{"compound": "aqueous-phase reaction in which HO2⁻ oxidizes the Ge-Ge bond of the germanium model cluster GeH2(GeH3)-GeH3", "system": "6 further explicit waters, etchant at 1 mol/L, one-step oxidation", "method": "ωB97M-V/C-PCM//B3LYP-D4", "remark": "this method missed its lab check; probably too high, as this functional overestimates saddles with a long O-O bond", "activation Gibbs energy ΔG‡ with respect to separated reactants, 2 Ge–O bonds forming as Ge–Ge and O–O bonds break, 25 °C [kJ mol⁻¹]": 122.0}
{"compound": "the aqueous cleavage of the Si-Br bond of Si(SiH3)3-Br (a cluster model of silicon after a halogen's etch) by water", "system": "no further explicit waters, etchant at 1 mol/L, direct path with no adduct", "method": "LC-ωPBE-D3(BJ)/SMD//B3LYP-D4", "remark": "this method missed its lab check; no saddle was found, so a constrained structure stands in for it", "ΔG‡ relative to separated reactants (Si-O forming, Si-Br breaking, 25 °C) [kJ mol⁻¹]": 112.7}
{"compound": "the aqueous oxidation of the Ge-H bond of GeH3-H by H2O2 with HCl", "system": "3 further explicit waters, etchant at 1 mol/L, its parts already together, one-step oxidation", "method": "ωB97M-V/C-PCM//B3LYP-D4", "remark": "this method missed its lab check; probably too high, as this functional overestimates saddles with a long O-O bond", "ΔG‡ relative to separated reactants (Ge-O and H-O forming, Ge-H and O-O breaking, 25 °C) [kJ mol⁻¹]": 135.0}
{"compound": "aqueous oxidation of the Ge-Ge bond of GeH3-GeH3 (a cluster model of germanium) by H2O2", "system": "3 further explicit waters, etchant at 1 mol/L, one-step oxidation", "method": "ωB97M-V/SMD//B3LYP-D4", "remark": "this method missed its lab check", "activation Gibbs energy ΔG‡ with respect to separated reactants, 2 Ge–O bonds forming as Ge–Ge and O–O bonds break, 25 °C [kJ mol⁻¹]": 171.6}
{"compound": "aqueous cleavage of the Hf-O bond of Hf(OH)3-OAl(OH)2(H2O) (a cluster model of doped or mixed HfO2) by water", "system": "3 further explicit waters, in pure water, hydrolysis", "method": "ωB97M-V/SMD//B3LYP-D4", "remark": "this method missed its lab check; includes the metal's uptake of water; the metal may hold too few waters; forms with a further bridge, which can be much lower, were left out", "Gibbs free energy of activation for Hf–O bond cleavage at 25 °C relative to the separated reactants [kJ mol⁻¹]": -28.6}
{"compound": "water attack on cluster-modeled SnO (Sn(OH)-OSnOH) with Sn-O bond rupture in aqueous solution", "system": "3 further explicit waters, in pure water, hydrolysis", "method": "ωB97M-V/C-PCM//B3LYP-D4", "remark": "this method missed its lab check; no saddle was found, so a constrained structure stands in for it; includes the metal's uptake of water; the metal may hold too few waters; forms with a further bridge, which can be much lower, were left out", "Gibbs free energy of activation for Sn–O bond cleavage at 25 °C relative to the separated reactants [kJ mol⁻¹]": -70.2}
{"compound": "the aqueous cleavage of the Sc-O bond of ScF2(H2O)-OSc(OH)2(H2O) (a cluster model of Sc2O3) by OH⁻", "system": "3 further explicit waters, etchant at 1 mol/L, hydrolysis", "method": "r²SCAN-D4/SMD//B3LYP-D4", "remark": "this method missed its lab check; includes the metal's uptake of water; the metal may hold too few waters; forms with a further bridge, which can be much lower, were left out", "free-energy level of the transition state relative to the separated reactants, Sc-O bond scission with H transfer, 25 °C [kJ mol⁻¹]": -71.5, "ΔG of the product complex vs. separated reactants (25 °C) [kJ mol⁻¹]": -82.2}
{"compound": "reaction in which H2O2 oxidizes the Si-Si bond of the silicon model cluster Si(SiH3)F2-SiH3 in water", "system": "no further explicit waters, etchant at 1 mol/L, one-step oxidation", "method": "LC-ωPBE-D3(BJ)/SMD//B3LYP-D4", "remark": "this method missed its lab check; a closed shell was kept, though an open one is lower", "transition-state Gibbs free energy relative to separated reactants, formation of 2 Si-O bonds with Si-Si and O-O cleavage and H transfer at 25 °C [kJ mol⁻¹]": 165.8}